Simulation summary

ZrVCu2Sn4 in P4mm, tetragonal, fixed ZrVCu2Ge4 cell; PET-OMat-S (machine-learned potential); B0 249 GPa
Sr2AgSn in P21/m, monoclinic; DFT-PBEsol; B0 32 GPa
Sc2OsPd in P4/mmm, on the lattice of Sc2OsNi; PET-OMat-S (machine-learned potential); B0 169 GPa
TiMo2TaS8 in P-6m2; GFN1-xTB (tight binding) (remark: doubtful: it relaxed to a cell whose proportions differ from the given one's by over 8%); B0 56 GPa
TaSi6C3Ge4 in R3m, rhombohedral; PET-MAD-S 1.6 (machine-learned potential); B0 114 GPa
CdHg3STe3 in Amm2; DFT-r2SCAN; B0 43 GPa
KTaO2 in P63/mmc, hexagonal; DFT-r2SCAN; B0 163 GPa
CoNi5Si3 in I-4m2, tetragonal, fixed CoPt5Si3 cell; DFT-r2SCAN; B0 63 GPa
Cu4NiSn in C2, monoclinic; MACE-MPA-0 (machine-learned potential); B0 126 GPa
Ba2MgSe2F2 in P-4m2, tetragonal; DFT-PBEsol; B0 49 GPa
Cs2LiSbCl6 in Fm-3m; PET-OMAD-S (machine-learned potential); B0 22 GPa
IrCoNi4Al6 in I4mm, tetragonal; DFT-PBEsol; B0 186 GPa
USn in P4/mmm; DFT-PBEsol; B0 72 GPa
Ni6CoSi7 in P4/mmm, tetragonal; MACE-MPA-0 (machine-learned potential); B0 178 GPa
Zr6SiAs2 in P-62m, on the lattice of Zr6SiSb2; DFT-PBEsol; B0 92 GPa
Cd3SeTe2 in P-3m1; r2SCAN+rVV10; B0 61 GPa